Calculated properties

Crystal; Symmetry; Method; Result
K4CaSi3O9; Ama2; r²SCAN with spin–orbit coupling; "VB spin splitting 1 meV; conduction-electron spin splitting 0.00 meV"
Ca(SH)Cl; C2/m; r²SCAN with spin–orbit coupling; "VB spin splitting 0.00 meV; k-linear spin-splitting coefficient of the valence band 0.00 eV Å; conduction-electron spin splitting 0.00 meV; conduction band spin splitting parameter αc 0.00 eV Å"
PdO2 (palladium dioxide); R-3m; r²SCAN with spin–orbit coupling; "VB spin splitting 0.00 meV; k-linear spin-splitting coefficient of the valence band 0.00 eV Å; conduction-electron spin splitting 0.00 meV; conduction band spin splitting parameter αc 0.00 eV Å"
ScSb3Te6; R-3m; r²SCAN with spin–orbit coupling; "VB spin splitting 0.00 meV; k-linear spin-splitting coefficient of the valence band 0.00 eV Å; conduction-electron spin splitting 0.00 meV; conduction band spin splitting parameter αc 0.00 eV Å"